Calculations on Ti8Fe6IrRh (#139) with PET-OMat-S (machine-learned potential) yield a shear modulus (Hill average) of 70.41 GPa, a Young's modulus (Hill average) of 187.0 GPa, a highest zone-centre vibration of the computed cell of 337.5 cm⁻¹, an energy of mixing from Ti4Fe3Rh and Ti4Fe3Ir in the P4/mmm structure of -2.512 meV/atom, a Poisson's ratio (Hill average) of 0.328 and a longitudinal speed of sound in a polycrystal of 5.938 km/s.